We ran DFT (r2SCAN) on an O atom (bonded to 2 In and 2 Zn; 2.78 Å from the defect) at interstitial H (charge +1; as a hydroxyl; nearest metals Zn at 2.2 Å, In at 2.5 Å, In at 2.6 Å, Ga at 2.6 Å and In at 2.7 Å) in amorphous form of InGaZnO4 (remark: such values missed their lab check; a learned potential made the glass) and found that its quadrupole coupling C_Q of ¹⁷O is -3.57 MHz and its field-gradient asymmetry η is 0.50. We ran LAK on r2SCAN geometries on an O atom (bonded to 3 In and 1 Zn; 3.96 Å from the defect) at interstitial H (charge +1; as a hydroxyl; nearest metals In at 2.5 Å, In at 2.6 Å, In at 2.6 Å, In at 2.9 Å and In at 3.1 Å) in non-crystalline In–Ga–Zn oxide with [In]:[Ga]:[Zn] = 10:1:1 (remark: such values missed their lab check; a learned potential made the glass) and found that its quadrupole coupling C_Q of ¹⁷O is -1.37 MHz. When an O atom (bonded to 1 In and 2 Ga; 2.18 Å from the defect) at interstitial H (charge +1; as a hydroxyl; nearest metals In at 2.4 Å, In at 2.5 Å, In at 2.6 Å, Ga at 3.1 Å and In at 3.1 Å) in non-crystalline In–Ga–Zn oxide with [In]:[Ga]:[Zn] = 3:1:1 is calculated with DFT (r2SCAN) (remark: such values missed their lab check; a learned potential made the glass), the quadrupole coupling C_Q of ¹⁷O is 3.80 MHz and the field-gradient asymmetry η is 0.61. We ran r2SCAN with semicore states on an O atom (bonded to 2 In and 3 Zn at 2.00 to 2.39 Å) in a-InZnO (In:Zn = 1:3) (defect-free, melt-quenched sample 2) (remark: such values missed their lab check; a learned potential made the glass) and found that its quadrupole coupling C_Q of ¹⁷O is -2.42 MHz. We ran DFT (r2SCAN) on an O atom (bonded to 3 Ga; 2.65 Å from the defect) at interstitial H (charge -1; as H on metal; nearest metals Ga at 1.5 Å, Ga at 2.8 Å, Ga at 3.1 Å, Ga at 3.3 Å and In at 3.4 Å) in a-InGaO (In:Ga = 1:5) (remark: such values missed their lab check; a learned potential made the glass; usually not the lowest form at this charge) and found that its quadrupole coupling C_Q of ¹⁷O is 5.56 MHz and its field-gradient asymmetry η is 0.15. We ran HSE06 on r2SCAN geometries on an O atom (of a hydroxyl; neighbours Zn at 2.01 Å (which has 4 O), In at 2.15 Å (5 O), In at 2.23 Å (7 O); H at 0.997 Å; 1.0 Å from the defect) at interstitial H (charge -1; as a hydroxyl; nearest metals Zn at 2.4 Å, Zn at 2.5 Å, In at 2.5 Å, In at 2.6 Å and In at 2.7 Å) in amorphous In-Zn oxide (In:Zn = 1:1) (remark: such values missed their lab check; a learned potential made the glass; it may ionize in a larger cell; metals trap two of the electrons, and in HSE06 such forms are almost never as stable as charge +1; includes a lasting rearrangement of the glass) and found that its quadrupole coupling C_Q of ¹⁷O is -4.03 MHz and its field-gradient asymmetry η is 0.54. We ran LAK on r2SCAN geometries on an O atom (bonded to 4 Ga; to 3 Ga without the defect; 2.72 Å from the defect) at an O vacancy holding one H (charge +1; as H on metal; the missing O was bonded to 3 Ga; nearest metals Ga at 1.7 Å, Ga at 1.8 Å, Ga at 2.4 Å, Ga at 3.0 Å and Ga at 3.1 Å) in amorphous form of Ga2O3 (remark: such values missed their lab check; a learned potential made the glass; includes a lasting rearrangement of the glass) and found that its quadrupole coupling C_Q of ¹⁷O is 3.05 MHz. We ran LAK on r2SCAN geometries on an O atom (bonded to 2 In and 2 Zn; 3.41 Å from the defect) at interstitial H (charge -1; as H on metal; nearest metals In at 1.8 Å, In at 2.3 Å, Zn at 2.4 Å, Zn at 3.0 Å and Zn at 3.1 Å) in non-crystalline In–Ga–Zn oxide with [In]:[Ga]:[Zn] = 2:1:1 (remark: such values missed their lab check; a learned potential made the glass; usually not the lowest form at this charge) and found that its quadrupole coupling C_Q of ¹⁷O is -2.58 MHz. We ran LAK on r2SCAN geometries on an O atom (bonded to 2 In, 1 Ga and 1 Zn; 2.97 Å from the defect) at an O vacancy (charge +2; the missing O was bonded to 1 In and 3 Zn; nearest metals Zn at 2.0 Å, Zn at 2.3 Å, In at 2.4 Å, Zn at 2.6 Å and Zn at 3.3 Å) in non-crystalline In–Ga–Zn oxide with [In]:[Ga]:[Zn] = 1:1:4 (remark: such values missed their lab check; a learned potential made the glass) and found that its quadrupole coupling C_Q of ¹⁷O is 2.30 MHz. We ran HSE06 on r2SCAN geometries on an O atom (bonded to 1 Ga and 3 Zn; 3.55 Å from the defect) at interstitial H (charge -1; as H on metal; nearest metals Ga at 1.6 Å, Ga at 2.3 Å, Zn at 2.6 Å, Zn at 3.1 Å and Zn at 3.3 Å) in non-crystalline In–Ga–Zn oxide with [In]:[Ga]:[Zn] = 1:3:6 (remark: such values missed their lab check; a learned potential made the glass; usually not the lowest form at this charge) and found that its quadrupole coupling C_Q of ¹⁷O is 1.32 MHz. When an O atom (bonded to 1 In and 3 Zn; 3.03 Å from the defect) at an O vacancy holding one H (charge +1; as H on metal; the missing O was bonded to 1 In, 1 Ga and 2 Zn; nearest metals Zn at 1.9 Å, Ga at 1.9 Å, In at 2.2 Å, Zn at 2.4 Å and In at 3.4 Å) in non-crystalline In–Ga–Zn oxide with [In]:[Ga]:[Zn] = 1:1:2 is calculated with LAK on r2SCAN geometries (remark: such values missed their lab check; a learned potential made the glass), the quadrupole coupling C_Q of ¹⁷O is 4.15 MHz. We ran LAK on r2SCAN geometries on an O atom (bonded to 2 In and 1 Zn at 2.03 to 2.21 Å) in non-crystalline In–Ga–Zn oxide with [In]:[Ga]:[Zn] = 4:2:3 (defect-free, melt-quenched sample 6) (remark: such values missed their lab check; a learned potential made the glass) and found that its quadrupole coupling C_Q of ¹⁷O is -3.31 MHz. We ran HSE06 on r2SCAN geometries on an O atom (bonded to 1 In and 2 Ga; 3.68 Å from the defect) at interstitial H (charge -1; as a hydroxyl; nearest metals Ga at 2.4 Å, Ga at 2.5 Å, In at 2.6 Å, Ga at 2.7 Å and In at 2.9 Å) in non-crystalline In–Ga–Zn oxide with [In]:[Ga]:[Zn] = 1:4:1 (remark: such values missed their lab check; a learned potential made the glass; metals trap two of the electrons, and in HSE06 such forms are almost never as stable as charge +1; includes a lasting rearrangement of the glass) and found that its quadrupole coupling C_Q of ¹⁷O is 5.56 MHz. We ran DFT (r2SCAN) on an O atom (bonded to 2 In, 1 Ga and 1 Zn; 3.70 Å from the defect) at an O vacancy (charge 0; the missing O was bonded to 1 In, 1 Ga and 1 Zn; nearest metals Ga at 1.4 Å, Zn at 2.0 Å, In at 2.0 Å, In at 3.3 Å and Zn at 3.4 Å) in non-crystalline In–Ga–Zn oxide with [In]:[Ga]:[Zn] = 2:3:1 (remark: such values missed their lab check; a learned potential made the glass) and found that its quadrupole coupling C_Q of ¹⁷O is -3.42 MHz and its field-gradient asymmetry η is 0.52. We ran LAK on r2SCAN geometries on an O atom (bonded to 2 Ga and 1 Zn at 1.82 to 1.99 Å) in non-crystalline In–Ga–Zn oxide with [In]:[Ga]:[Zn] = 1:2:1 (defect-free, melt-quenched sample 4) (remark: such values missed their lab check; a learned potential made the glass) and found that its quadrupole coupling C_Q of ¹⁷O is 4.35 MHz. When an O atom (bonded to 3 Ga; 3.52 Å from the defect) at interstitial H (charge -1; as H on metal; nearest metals In at 2.0 Å, Ga at 2.1 Å, In at 2.2 Å, Ga at 2.6 Å and Ga at 3.0 Å) in non-crystalline In–Ga–Zn oxide with [In]:[Ga]:[Zn] = 2:2:1 is calculated with HSE06 on r2SCAN geometries (remark: such values missed their lab check; a learned potential made the glass; usually not the lowest form at this charge), the quadrupole coupling C_Q of ¹⁷O is 5.46 MHz.